Calculations on the gas-phase reaction WOCl4(PMe3) → WOCl4 + PMe3 with ωB97M(2)//PBE0-D3(BJ) (remark: this method missed its lab check) yield a BDE at 298 K of 108.8 kJ mol⁻¹.
With transition-state theory on optB88-vdW//r²SCAN+rVV10, we obtain for the reaction C2H5S* → C2H4 + SH* at a full inhibitor layer of ethanethiol (bound by EtSH → C2H5S* + ½ H2; 5.9 per nm²) on clean Mo(110) surface (supercell area of 1.54 nm²) (remark: r2SCAN+rVV10 missed its lab check on layers' densities and losses; the loss may only thin the layer; with estimated vibrations) a log10 of the net rate per site in s⁻¹ at 150 °C, ignoring competing reactions of -1.5, a log10 of the net rate per site in s⁻¹ at 250 °C, ignoring competing reactions of 1.3, a log10 of the net rate per site in s⁻¹ at 350 °C, ignoring competing reactions of 3.2 and a log10 of the net rate per site in s⁻¹ at 450 °C, ignoring competing reactions of 4.6.
With r²SCAN ΔSCF on r²SCAN+rVV10 geometries, we obtain for a surface Ti atom (bonded to 5 N, and to N of the adsorbate; level with the adsorbate-free surface's top heavy atom; one of 3 alike) beside intact adsorbed HfCp(NMe2)3 on bare TiN(100) (coverage 0.86 per nm²) (remark: its lab check passed, but had no case like this; its calibration, in a metal, may not carry over) a Ti 2p3/2 BE (vs. EF, one-point calibration to experiment) of 454.91 eV.
Calculations on an O vacancy with added 2 H near the interface of amorphous Al2O3 on amorphous InGaZnO4 (2.0 Å into the amorphous Al2O3 from interface 2) with HISS (remark: one site in one model; a lower structure may be missing; the passivant doesn't stay bonded at the defect; includes a wider rearrangement of the stack; an unsure charge correction; its depth differs with its charge; not checked against measurements) yield an E_bind(2 H) referenced to free atoms, positive for binding, at EF = EV of a-InGaZnO4 of 11.37 eV and a total detachment energy of 2 H to free atoms, Fermi level at midgap of amorphous InGaZnO4 of 7.82 eV.
With RPBE, we obtain for the Al monovacancy on the Al termination of D022-type Al3Ti(110) (ideal bulk truncation, energetically most favorable termination) (remark: not checked against measurements; uses lower magnetic states in which it wasn't relaxed) an E_f^eff at 300 °C (relative to stoichiometric bulk) of 1.27 eV.
Calculations on an isolated pair of neutral H and Cl atoms (lowest electronic state found, classical scattering by the repulsive part of the potential, by centre-of-mass energy) with scalar-relativistic PBE0 (remark: not checked against measurements) yield a transport cross section at 100 eV of 0.732 Å², a transport cross section at 300 eV of 0.299 Å², a transport cross section at 1000 eV of 0.0834 Å² and a transport cross section at 3000 eV of 0.0216 Å².
With rev-vdW-DF2, we obtain for the reaction Mo((CH3)3CN)2(N(CH3)2)(NH)* → Mo((CH3)3CN)2(NH)* + N(CH3)2* on Mo/N-terminated β-Mo2N(001) (remark: the program warned about an electronic state) a TS Mo···N distance (bond cleavage) of 3.50 Å, a ν‡ (magnitude of the imaginary frequency, fixed slab) of 134 1/cm, a total net Bader charge of the adsorbed species in the TS geometry of -1.73 e and a ZPE correction to the forward barrier of -0.06 eV.
Calculations on tetragonal (P42/nmc) HfO2 with Al on 3.12% of the cation sites, Sc on 3.12% of the cation sites and compensating vacancies on 1.56% of the O sites (stress-free, one quasi-random Hf30AlScO63 cell) with r²SCAN+rVV10 (remark: this method missed its lab check; the tetragonal cell is distorted, and is tetragonal only on average) yield a relative energy with respect to the ferroelectric Pca2_1 phase of 29.5 meV per formula unit.
With B2GP-PLYP-D3(BJ)//ωB97X-D3(BJ), we obtain for the gas-phase ion-pair dissociation e⁻ + MoOS2 → MoOS⁺ + S⁻ + e⁻ (remark: not checked against measurements) a thermodynamic threshold (T = 0 K) of 10.65 eV.
Calculations on the point defect As_i in 3C-silicon carbide (charge state +1, 2 unpaired electrons, free-carrier scattering neglected) with r²SCAN + T-matrix and Boltzmann transport (remark: this method missed its lab check on dopants that give free carriers; the defect's scattering is probably a little low; leaves out scattering by the defect's spin or reorientation; may not be converged in the phonon mesh) yield a κL at room temperature with 1 × 10¹⁷ defects/cm³ of 500 W/m-K, a lattice thermal conductivity at room temperature for a defect concentration of 1 × 10¹⁸ cm⁻³ of 464 W/m-K, a phonon contribution to the thermal conductivity at room temperature with 1 × 10¹⁹ defects per cm³ of 336 W/m-K and a lattice heat conductivity for 1 × 10²⁰ defects per cubic centimetre at room temperature of 161 W/m-K.
Calculations on dissociative electron ionisation of an isolated Ga(O)H molecule giving neutral GaH, O⁺ and 2 outgoing electrons with ωB97M-V//ωB97X-D3(BJ) (remark: not checked against measurements) yield a thermodynamic threshold (T = 0 K) of 17.95 eV.
With B2GP-PLYP-D3(BJ)//ωB97X-D3(BJ), we obtain for the gas-phase ion-pair dissociation e⁻ + ZrOCl2 → ZrOCl⁺ + Cl⁻ + e⁻ (remark: not checked against measurements) a thermodynamic threshold (T = 0 K) of 8.71 eV.
Calculations on antipolar orthorhombic (Pbca) HfO2 with Sc on 6.25% of the cation sites, compensating vacancies on 1.56% of the O sites and uncompensated vacancies on 1.56% of the O sites (stress-free, one quasi-random Hf30Sc2O62 cell) with HSE06 on r²SCAN+rVV10 geometries (remark: not checked against measurements) yield a relative energy with respect to the ferroelectric Pca2_1 phase of -7.6 meV per formula unit.
With r²SCAN+rVV10, we obtain for La/F co-substituted tetragonal Hf0.5Zr0.5O2 of space group P42/nmc, with La on 12.5% of cation sites and F on 6.25% of anion sites (0 GPa, Hf14Zr14La4O60F4 quasirandom supercell, single configuration) (remark: not checked against measurements; the tetragonal cell is distorted, and is tetragonal only on average) a min(apc, bpc, cpc) of 5.178 Å, an intermediate edge length of the pseudocubic cell of 5.186 Å and a longest edge of the pseudocubic cell of 5.240 Å.
Calculations on an In atom (bonded to 6 O at 2.19 to 2.32 Å) in amorphous-phase In2O3 (quenched sample no. 4, free of defects) with LAK on r²SCAN geometries (remark: such values missed their lab check, which had only other elements; a learned potential made the glass) yield a ¹¹⁵In NMR quadrupolar coupling parameter C_Q of 94 MHz.
With r²SCAN+rVV10, we obtain for the etch step (*O)3SiF + SF4(g) → (*O)2SiF2 + *OSF3 (SF4 breaking the Si-O back bond) on OH-functionalized amorphous SiO2 at 4.1 OH/nm² (central Si with r(Si–F) = 1.58 Å and r(Si–O) = 1.60, 1.61, 1.63 Å before reaction, scissile bond 1.60 Å, A_cell = 1.45 nm²) (remark: not checked against measurements; one patch of a glass that a learned potential made; one site of one small amorphous model; the reference surface relaxed to a lower form; the surface is metastable, as it has a lower form) a reactant adsorption energy (negative if bound) of -0.55 eV and a relative energy of the product (separated reactants = 0) of 0.16 eV.
Calculations on the conversion of adsorbed CH2 and adsorbed oxygen into adsorbed CH and adsorbed OH on Ni(111) with harmonic transition-state theory on r²SCAN+rVV10//rev-vdW-DF2 (remark: the same calculation in rev-vdW-DF2 missed its lab check on barriers) yield a log₁₀(k1/s⁻¹), forward step, per site with θ = 1 for each adsorbed reactant, T = 200 °C of 1.7, a log₁₀(k1/s⁻¹), forward step, per site with θ = 1 for each adsorbed reactant, T = 300 °C of 3.7, a log₁₀(k1/s⁻¹), forward step, per site with θ = 1 for each adsorbed reactant, T = 400 °C of 5.2 and a log₁₀(k_−1/s⁻¹), reverse step, per site with θ = 1 for each reacting adsorbate, T = 300 °C of 1.7.
With HSE06, we obtain for F occupying the oxygen site in a-InGaZnO4 (average of 3 substituted O sites with 3 In and 1 Ga neighbors) (remark: a learned potential made the glass; not checked against measurements) a ΔE for filling V_O with ½F2 (q = 0 → +1, EF = E_CBM, negative if favorable) of -4.68 eV and a ΔE for filling V_O with ½F2 (q = +2 → +1, EF = E_CBM, negative if favorable) of -4.61 eV.
With PBE0-D3(BJ)//ωB97X-D3(BJ), we obtain for the gas-phase dissociation RuMeCl2 → RuCl2 + CH3 (remark: not checked against measurements) a bond dissociation energy at 0 K of 1.90 eV.
With r²SCAN+rVV10, we obtain for a shorted capacitor of wurtzite Al0.67Sc0.33N (0001) on Pt(111) and under Al(111) (8 cation planes thick, ordered alloy with zigzag chains of the rarer cation, fcc Pt and fcc Al strained to fit the film, abrupt single-domain model, polarized toward the top interface, at the interface that the polarization points toward) (remark: not checked against measurements) a number of film–electrode Al–Al contacts per unit area of 3.6 per nm², a shortest Al(film)–Al(electrode) distance of 2.77 Å, an average length of contacts between film Al and electrode Al atoms of 2.77 Å, an areal density of Sc(film)–Al(electrode) contacts of 10.9 per nm², a shortest distance from a film scandium atom to an electrode aluminum atom of 3.13 Å and an average length of interfacial contacts between Sc atoms of the film and Al atoms of the electrode of 3.15 Å.
Calculations on solid Al3(NMe2)3H6 (molecular crystal, SG P21/c, 4 f.u./primitive cell) with rev-vdW-DF2 (remark: this method missed its lab check on differences between like compounds; melting and decomposition are ignored; this method overstates metal-organics' vapor pressures, on average over tenfold; this functional's sublimation energies depend on the pseudopotentials) yield a common logarithm of the equilibrium vapor pressure in Pa at 25 °C of -2.7, a common logarithm of the equilibrium vapor pressure in Pa at 100 °C of 0.8, a common logarithm of the equilibrium vapor pressure in Pa at 150 °C of 2.5, a common logarithm of the equilibrium vapor pressure in Pa at 200 °C of 3.7 and a T_sub at a vapor pressure of 1 Torr of 411 K.
Calculations on ScRh3 (space group Pm-3m) with r²SCAN + spin-orbit coupling (remark: not checked against measurements) yield a ρ₀λ product (constant mean free path approximation) of 7.59 ×10⁻¹⁶ Ω m².
Calculations on the surface reaction SiClF2* → SiClF* + F* on the Si-terminated MnP-type RhSi(011) surface (axes b < a < c) with harmonic transition-state theory on RPBE//rev-vdW-DF2 yield a log10 of the rate constant of the forward reaction in s⁻¹ at 200 °C of 9.6, a log10 of the rate constant of the forward reaction in s⁻¹ at 300 °C of 10.1, a log10 of the rate constant of the forward reaction in s⁻¹ at 400 °C of 10.5 and a log₁₀(k_−1/s⁻¹), reverse step, per site with θ = 1 for each reacting adsorbate, T = 300 °C of 6.3.
With r2SCAN, we obtain for As on O's site in α-Al2O3 (space group R-3c) (charge -1, atom: Al with 5 O at 1.79 to 2.21 Å and 1 As at 2.13 Å, 2.1 Å from the defect) a ground-state q_Bader(Al) of 2.43 e and an Al Bader charge variation ΔQ with respect to the perfect lattice of -0.08 e.